DFT results

Formula & Symmetry & Theory & Result \\
\hline
Mg$_3$PI$_3$ & Pm, no. 6 & DFT-PBEsol & CBM effective mass 0.22 m0 \\
MgTiNiCu & F$\bar{4}$3m, no. 216 & DFT-HSE06 & density of states within about 0.2 eV of the Fermi energy 0.672 states/eV per atom; mean Fermi velocity ⟨v$_F$⟩ 4.138 10⁵ m/s \\
Sc$_2$RuPt & P4/mmm, no. 123 & vdW-DF3-opt1 & density of states within about 0.2 eV of the Fermi energy 0.259 states/eV per atom \\
NaLi$_2$Zr$_3$Rh$_3$Sn$_3$ & Imm2, no. 44 & PBEsol+DMFT & maximum dynamically screened moment of a d shell in the paramagnetic state 0.010 μB; largest instantaneous d-shell moment m$_{inst}$ 1.188 μB \\